Computed values

O-deficient, Y-doped monoclinic HfO2 (P21/c), 6.25% of cation sites holding Y and 1.56% of O sites empty for charge neutrality, coherent with the (001) plane of the polar phase at +3% biaxial strain, in its own most stable orientation, one SQS supercell (Hf30Y2O63)
functional: PBEsol
remark: not checked against measurements
mean static permittivity (at fixed strain): 18.5
static permittivity normal to the film (at fixed strain, with its long axis in the film's plane and its twofold axis in the film's plane): 20.3
mean optical permittivity: 4.86
lowest principal static permittivity (at fixed strain): 15.9
middle principal static permittivity (at fixed strain): 19.2
highest principal static permittivity (at fixed strain): 20.4

Si4O5N2 glass, reaction Si-N + NH3 → Si-NH2 + H-N of one molecule with one Si-N bond, mean of representative bonds, n = 3
functional: r2SCAN+rVV10
remark: this method missed its lab check on reaction energies; a learned potential made the glass; at some sites the attacked bond doesn't fully break
reaction energy (from the free gas and the empty glass, negative if favourable): 1.76 eV

single Pb atom on freestanding monolayer h-BN with a tetravacancy (one B and its three nearest neighbours missing)
functional: r2SCAN+rVV10
remark: not checked against measurements; the path didn't fully converge; assumes that the spin changes freely
barrier to pass through the sheet from where it lands: 3.06 eV

RhCl(PF3)2/Rh(211)
functional: r2SCAN+rVV10//rev-vdW-DF2
remark: the same calculation in rev-vdW-DF2 missed its lab check; a bond is so stretched that an adsorbate may be little more than its pieces; some starts fell apart, so it may be short-lived; the slab's lower magnetic state isn't used
adsorption energy (negative if bound): -4.80 eV
formation energy (against Rh(s), HCl(g), HF(g), PH3(g) and H2(g)): -7.95 eV

Al2O3 (amorphous, 7.2 surface F per nm²), F atom (bonded to B, and to Al of the surface; one of 2 alike) of intact adsorbed BF3, θ = 0.90 nm⁻²
functional: r2SCAN ΔSCF on r2SCAN+rVV10 geometries
remark: its lab check passed, but had no case like this; one small patch, and a learned potential made the glass; the surface is metastable, as it has a lower form; a bond of the surface opens
core-level F 1s binding energy (from the vacuum level of the adsorbate-free surface, calibrated to one measured line): 693.52 eV

the reaction CHNH* → CH* + NH* on Al-terminated γ-TiAl(110)
functional: optB88-vdW//rev-vdW-DF2
remark: the same calculation in rev-vdW-DF2 missed its lab check
activation barrier from the adsorbed reactant: 0.34 eV

a-InGaZnO (In:Ga:Zn = 10:1:1), Zn atom (bonded to 4 O; 3.73 Å from the defect) at interstitial H (charge -1; as a hydroxyl; nearest metals In at 2.6 Å, In at 2.6 Å, In at 2.6 Å, In at 2.7 Å and In at 3.4 Å)
functional: LAK on r2SCAN geometries
remark: such values missed their lab check; a learned potential made the glass; it may ionize in a larger cell; metals trap two of the electrons, and in HSE06 such forms are almost never as stable as charge +1; the sign means little, as η is near 1
quadrupole coupling C_Q of ⁶⁷Zn: 20.7 MHz

InGaZnO4 in the amorphous phase, O atom (of a hydroxyl; neighbours Zn at 1.91 Å (which has 4 O), Ga at 2.13 Å (5 O), In at 2.31 Å (6 O); H at 0.979 Å; 0.98 Å from the defect) at interstitial H (charge +1; as a hydroxyl; nearest metals Zn at 2.2 Å, In at 2.5 Å, In at 2.6 Å, Ga at 2.6 Å and In at 2.7 Å)
functional: r2SCAN with a full core hole
remark: such values missed their lab check; a learned potential made the glass
shift of the onset of the O K-edge absorption (relative to the same atom without the defect): 2.07 eV
shift of the centroid of the O K-edge absorption (relative to the same atom without the defect): 0.72 eV